Formula; Symmetry; Case; Method; Remark; Result
Ga₂O₃ in the amorphous state; -; "O atom (bonded to 3 Ga; 3.96 Å from the defect) (the lower in coupling of 2 such) at an O vacancy (charge +2; the missing O was bonded to 3 Ga; nearest metals Ga at 1.7 Å, Ga at 2.0 Å, Ga at 2.0 Å, Ga at 3.0 Å and Ga at 3.5 Å)"; HSE06 on r²SCAN geometries; "such values missed their lab check; a learned potential made the glass; includes a lasting rearrangement of the glass"; ¹⁷O quadrupolar coupling constant C_Q 4.31 MHz
hydroxylated α-cristobalite SiO₂(101) (single silanols, 4.9 OH/nm²); -; Al atom (bonded to 3 C, and to O of the surface) of intact adsorbed AlMe3, 0.61 nm⁻² coverage; r²SCAN ΔSCF on r²SCAN+rVV10 geometries; "its lab check passed, but had no case like this; its calibration, in a metal, may not carry over"; Al 2p3/2 XPS peak position on a binding-energy scale zeroed at the adsorbate-free surface's vacuum level and calibrated with one measured line 78.02 eV
dissociation step *CH₃CH → *CH₃ + *CH on the (0001) facet of Ru; -; -; harmonic transition-state theory on optB88-vdW//rev-vdW-DF2; the same calculation in rev-vdW-DF2 missed its lab check on barriers; "log10 of the rate constant of the forward reaction in s⁻¹ at 200 °C 3.3; log10 of the rate constant of the forward reaction in s⁻¹ at 300 °C 5.0; log10 of the rate constant of the forward reaction in s⁻¹ at 400 °C 6.2; log10 of the backward rate constant in site⁻¹ s⁻¹ at 300 °C and unit coverages 0.9"
OH-terminated amorphous HfO₂ (6.7 OH nm⁻²); -; reaction O-H* + Ru(EtCp)(dmpd) → O-Ru(dmpd)* + EtCpH (Ru(EtCp)(dmpd) = (2,4-dimethylpentadienyl)(ethylcyclopentadienyl)ruthenium), 1.19 nm² of surface per supercell; rev-vdW-DF2//r²SCAN+rVV10; "r2SCAN+rVV10 missed its lab check on barriers; crowded by its periodic images; one patch of a glass that a learned potential made"; "E_TS − E_IS, with the adsorbed state as initial state (IS) 1.97 eV; transition-state energy relative to the separated reactants 0.82 eV"
aluminum nitride (AlN); -; beryllium–boron defect pair (Be(Al)–B(Al)), charge -1, C1 symmetry, local vibrational mode: the only one, in a phonon gap; r2SCAN; -; "proportion of the vibrational mode's kinetic energy localised on the boron of the defect 0.12; fraction of the mode's kinetic energy on one N atom 1.70 Å from the defect B atom 0.10; fraction of the mode's kinetic energy on one N atom 1.62 Å from the defect B atom 0.07; proportion of the vibrational mode's kinetic energy localised on the beryllium of the defect 0.06; fraction of the mode's kinetic energy on one N atom 1.67 Å from the defect B atom 0.05; fraction of the mode's kinetic energy on one N atom 1.87 Å from the defect Be atom 0.02"
surface obtained from hydroxylated MgO(111) (13.1 bridging OH per nm²) by 6.6 OH-to-Cl substitutions per nm²; -; periodic surface cell, 0.92 nm² in area; RPBE//r²SCAN+rVV10; -; vacuum level shift relative to the unmodified surface, referenced to the electrostatic potential deep in the slab 3.53 eV
reaction Ir(MeCp)(chd)(g) + 9/2 H2(g) → Ir(s) + 6 C2H4(g); -; chd: 1,3-cyclohexadiene; CCSD(T) with measured sublimation enthalpies; -; Δ_rH(298 K) 1.09 eV
underdense amorphous InGaZnO₄ of density 5.24 g/cm³; -; "O atom (bonded to 3 Zn; 2.93 Å from the defect) at an O vacancy (charge 0; the missing O was bonded to 1 In and 2 Zn; nearest metals Zn at 1.6 Å, In at 1.8 Å, Zn at 2.1 Å, Zn at 3.8 Å and In at 4.0 Å)"; HSE06 on r²SCAN geometries; "such values missed their lab check; a learned potential made the glass"; ¹⁷O quadrupolar coupling constant C_Q 4.29 MHz
parallel-plate capacitor of wurtzite-type GaN(0001) with both Cr(110) plates grounded; -; 8 cation planes thick, bcc Cr strained to fit the film, single domain; r²SCAN+rVV10; not checked against measurements; avg. out-of-plane polar cation–anion offset (bulk) 0.64 angstrom
NH₂ on an initially clean (100) surface of Si₀.₅Ge₀.₅ with tilted (buckled) dimers in a p(2×2) arrangement; -; 0.82 intact molecules per nm²; RPBE-D3//r²SCAN+rVV10; "the same calculation in r2SCAN+rVV10 missed its lab check; one random arrangement of the alloy"; adsorbate binding energy E_b (more negative = stronger binding) -3.18 eV
clean (110) surface of tungsten; -; "reaction C4H7O* → C3H7* + CO* at a full inhibitor layer of butanoic acid (bound by nPrCOOH → C4H7O* + O* + ½ H2; 4.0 per nm²), 1.48 nm² of surface per supercell"; optB88-vdW//r²SCAN+rVV10; "r2SCAN+rVV10 missed its lab check on layers' densities and losses; the products may lie far above their lowest places"; heat of reaction at the DFT energy level (ΔE), to adsorbed products 1.65 eV
gaseous Ir(CO)2; -; name: dicarbonyliridium; r²SCAN-D4//ωB97X-D3(BJ); not checked against measurements; "IE_v 8.56 eV; adiabatic electron affinity 2.26 eV; vertical detachment energy of the anion 2.67 eV"
diamond cubic Si; Fd-3m; Sb on Si's site next to interstitial C, charge -1, Cs symmetry, local vibrational mode: the 2nd highest of 3; r2SCAN; -; "proportion of the vibrational mode's kinetic energy localised on the carbon of the defect 0.76; fraction of the mode's kinetic energy on a Si atom 1.79 Å from the defect's C atom 0.16; fraction of the mode's kinetic energy on a Si atom 1.77 Å from the defect's C atom 0.07; angle of the mode eigenvector to a ⟨100⟩ axis at the defect's carbon atom 8 °"
indium zinc oxide (amorphous, 1 In per 5 Zn); -; O atom (bonded to 1 In and 3 Zn at 1.90 to 2.23 Å), melt-quench model no. 1, without defects; r2SCAN; "such values missed their lab check; a learned potential made the glass"; "¹⁷O quadrupolar coupling constant C_Q -2.45 MHz; electric-field-gradient (EFG) asymmetry η 0.15"
Au; Fm3̄m; impurity-diffusion jump of one palladium atom into a neighboring gold vacancy, d = 2.92 Å, Δ(x, y, z) = (0, 0.5, 0.5) in fractional coordinates; PBEsol; not checked against measurements; saddle-point energy relative to the initial state 1.01 eV
the reaction SiI2* → SiI* + I* on Si-terminated C54-TiSi2(111) precovered with 17.6 Si per nm²; -; 1.36 nm² cell; rev-vdW-DF2; "not checked against measurements; the surface itself rearranges; the layer rearranges into a lower form than its reference; the layer has a lower arrangement that the search missed; the search may have missed a lower arrangement of the layer"; energy change of the surface reaction, each species adsorbed on its own -0.51 eV
surface reaction CH₃CH₂OH_ads → CH₃CHOH_ads + H_ads on Mo(110) with 5.3 × 10¹⁴ cm⁻² of preadsorbed Br; -; slab area 1.12 × 10⁻¹⁴ cm² per cell; rev-vdW-DF2; "this method missed its lab check on clean surfaces' barriers; the barrier may be too high, as the path starts above the reactants' lowest state; the layer rearranges into a higher form than its reference, and a lower one may exist"; transition-state energy relative to that on the clean surface, both referenced to the gas phase 0.41 eV
SiH adlayer on Si-terminated NbSi₂(101̄2); -; slab area 1.53 × 10⁻¹⁴ cm² per cell; rev-vdW-DF2; -; "electron work function at a surface coverage of 5.9 nm⁻² 4.62 eV; Δq_Bader per adsorbate (mean, negative for electron gain) at 5.9 nm⁻² -0.15 e; electron work function at a surface coverage of 7.8 nm⁻² 4.37 eV; Δq_Bader per adsorbate (mean, negative for electron gain) at 7.8 nm⁻² -0.12 e; electron work function at a surface coverage of 9.8 nm⁻² 4.41 eV; Δq_Bader per adsorbate (mean, negative for electron gain) at 9.8 nm⁻² -0.11 e"
gas-phase dissociative ionization e⁻ + nPrSH → C2H5 + CH2SH⁺ + 2 e⁻; -; parent molecule: 1-propanethiol; CCSD(T)//ωB97X-D3(BJ); not checked against measurements; minimum energy thermochemically required for the reaction at 0 K 11.01 eV
zircon-type HfSiO₄; -; substitutional aluminum on the silicon site (Al(Si)), charge 0, spin 1/2, about Cs symmetry, nucleus: O with 1 Al at 1.82 Å and 2 Hf at 2.20 to 2.35 Å, with the most spin; HSE06; a lower, rearranged state exists; net p-electron spin within the atom's projector augmented-wave sphere 0.670 electrons
O interstitial in an amorphous In-Ga mixed oxide (In:Ga = 1:1 by moles of metal); -; at a site where it rests at charge 0 as a peroxide ion, with O bonded to In at 2.17 Å, In at 2.19 Å, and O bonded to Ga at 1.96 Å, Ga at 2.20 Å, In at 2.29 Å; HSE06; "a learned potential made the glass; not checked against measurements, and a related check on crystals missed; the RPA puts such levels lower in energy; one site in one model"; (0/-2) thermodynamic transition level below the conduction band edge 0.98 eV
amorphous oxide with a metal composition of In:Ga:Zn = 1:1:2; -; O atom (bonded to 1 In, 1 Ga and 2 Zn at 1.92 to 2.19 Å), melt-quench model no. 1, without defects; LAK on r²SCAN geometries; "such values missed their lab check; a learned potential made the glass"; ¹⁷O quadrupolar coupling constant C_Q 2.34 MHz
Al; Fm3̄m; freestanding [110]-oriented nanowire, 1.28 nm in diameter,, 23 atoms per period; RPBE on rescaled r²SCAN geometries; -; DOS at E_F 0.543 states/(eV atom)
Lu3TlC; Pm-3m; r2SCAN structure; LAK; its Fermi surface is small, so slight doping could change this greatly; "G/A (ballistic) across (001) 0.0445 ×10¹⁵ S/m²; G/A (ballistic) across (110) 0.0406 ×10¹⁵ S/m²; G/A (ballistic) across (111) 0.0415 ×10¹⁵ S/m²"